At the MS-PBEl level, Ni₅Cu (P6̄m2, #187) shows a mean density of states in a window of roughly ±0.2 eV centred on EF of 0.947 states/eV per atom, a spin polarization near the Fermi level of -66.94 % and a largest single-site spin moment (m_max) of 0.803 μB.
According to HSE06, LaAuO₂ (Pnnm, #58) ((010) biaxial strain, ε = +1%) has a unit-cell parameter a of 5.629 Å, a lattice parameter b of 6.407 Å, a length of lattice vector c of 3.847 Å, a calculated density of 8.806 g cm⁻³, a nearest-neighbor distance averaged over all atoms of 2.118 Å and a minimum distance from Au to its nearest neighbors of 2.001 Å.
According to BLYP, wolframite-type MgWO4 (P2/c) (+1% biaxial strain in the (001) plane) (remark: doubtful) has a directionally averaged hole effective mass (harmonic mean) of 3.711 mₑ.
According to WC, PbSnCdSe₃ (I4mm, #107) has a cell volume per atom of 26.3 Å^3/atom.
At the rVV10 level, PbRuO₃ (P2₁/m, #11) (at a pressure of 6 GPa) shows a cell volume per atom of 12.9 Å^3/atom.
According to r²SCAN, Ga2Se2Te (I41md) (-1.5% biaxial strain in the (001) plane) (remark: doubtful) has an electron band mass of 0.38 mₑ.
According to r²SCAN+rVV10, HfMoSn₂Se₈ (C2/m, #12) ((010) biaxial strain, ε = -0.75%) has a magnetic moment per atom of 0.16 μB/atom.
According to r²SCAN, Rb₂Sn₂SbBi (P3m1, #156) has a heat of formation of -0.39 eV atom⁻¹.